First-principles data

1. tetragonal BiOCl (P4/nmm), at 8 GPa: r2SCAN+D3(BJ) theoretical bandgap 3.2 eV; vs experimental value: BiOCl (tetragonal, P4/nmm) at ambient pressure: band gap = 3.2 eV
2. ordered CdS₀.₂Te₀.₈ (R3m), uniaxial strain ∥ [112̄0]: -0.8%: PBEsol theoretical bandgap 0.2 eV